Computed values

At the DFT (r2SCAN) level, RaPbTeO6 [P312] shows a heat of formation of -1.62 eV atom⁻¹. At the DFT (r2SCAN) level, orthorhombic Sc<sub>2</sub>CuS [Cmcm, orthorhombic] shows a heat of formation of -1.23 eV atom⁻¹. At the DFT (r2SCAN) level, Pb2CdTe3 [P-3m1] shows a heat of formation of -0.47 eV atom⁻¹. According to BEEF-vdW, monoclinic Nb<sub>3</sub>WMo<sub>2</sub> [Cm, monoclinic] (remark: doubtful: it includes the strain energy of another functional's geometry) has a heat of formation of -0.10 eV atom⁻¹. At the DFT (LDA) level, tetragonal MgAl<sub>2</sub>GeN<sub>4</sub> [I-42m, tetragonal] (remark: doubtful: it includes the strain energy of another functional's geometry) shows a heat of formation of -1.30 eV atom⁻¹. According to r²SCAN+rVV10, tetragonal Ba<sub>4</sub>SrAu<sub>5</sub> [P4/mmm, tetragonal] (remark: doubtful: it includes the strain energy of another functional's geometry) has a heat of formation of -0.73 eV atom⁻¹. According to hybrid DFT (HSE06), BaPb3Cu4Te8 [I4mm] (remark: doubtful: it includes the strain energy of another functional's geometry) has a heat of formation of -0.42 eV atom⁻¹. According to DFT (PBEsol), tetragonal CoAu<sub>8</sub> [I4/mmm, tetragonal] (remark: not the ground state; doubtful) has a heat of formation of 0.11 eV atom⁻¹. According to DFT (PBEsol), cubic LiScIrSb [F-43m, cubic] has a heat of formation of -0.82 eV atom⁻¹. According to r²SCAN+rVV10, orthorhombic WCoGe [Pnma, orthorhombic] has a heat of formation of 0.07 eV atom⁻¹. According to DFT (PBEsol), trigonal SrLaCu<sub>2</sub>Sb<sub>2</sub> [P-3m1, trigonal] has a heat of formation of -0.76 eV atom⁻¹. At the PET-OMAD-S (machine-learned potential) level, Sr2PdAg [P4/mmm] shows a heat of formation of -0.37 eV atom⁻¹. At the r²SCAN+D3(BJ)-ATM level, tetragonal Mg<sub>5</sub>Pd<sub>4</sub>Sn [P4/mmm, tetragonal] (remark: doubtful: it includes the strain energy of another functional's geometry) shows a heat of formation of -0.61 eV atom⁻¹. According to MACE-MPA-0 (machine-learned potential), monoclinic Y<sub>4</sub>CSeS<sub>2</sub> [P2/m, monoclinic] has a heat of formation of -1.62 eV atom⁻¹. According to DFT (r2SCAN), monoclinic Ru<sub>5</sub>NiPt<sub>2</sub> [C2/m, monoclinic] has a heat of formation of 0.12 eV atom⁻¹. According to DFT (PBEsol), monoclinic Sr<sub>2</sub>IrRhO<sub>8</sub> [C2, monoclinic] has a heat of formation of -1.46 eV atom⁻¹. At the DFT (r2SCAN) level, tetragonal IrCo<sub>8</sub> [I4/mmm, tetragonal] shows a heat of formation of -0.01 eV atom⁻¹. At the DFT (PBEsol) level, monoclinic Pt<sub>10</sub>CuAg [Cm, monoclinic] shows a heat of formation of 0.04 eV atom⁻¹. According to DFT (r2SCAN), cubic MgAg<sub>2</sub>Zn [Fm-3m, cubic] has a heat of formation of -0.13 eV atom⁻¹. At the TM level, orthorhombic GaAl<sub>2</sub>B<sub>2</sub>P<sub>3</sub>N<sub>2</sub> [Imm2, orthorhombic] (remark: doubtful: it includes the strain energy of another functional's geometry) shows a heat of formation of -0.15 eV atom⁻¹. At the hybrid DFT (HSE06) level, orthorhombic Mg<sub>2</sub>Zn<sub>3</sub>S<sub>5</sub> [Imm2, orthorhombic] shows a heat of formation of -1.21 eV atom⁻¹. According to hybrid DFT (HSE06), TaNb2Mo3 [P4/mmm] (remark: doubtful: it includes the strain energy of another functional's geometry) has a heat of formation of -0.16 eV atom⁻¹. At the SevenNet-0 (machine-learned potential) level, tetragonal Nb<sub>4</sub>VIr<sub>5</sub> [P4/mmm, tetragonal] shows a heat of formation of -0.49 eV atom⁻¹. At the DFT (PBEsol) level, orthorhombic GaAlSb<sub>2</sub> [Pmn2<sub>1</sub>, orthorhombic] shows a heat of formation of -0.11 eV atom⁻¹.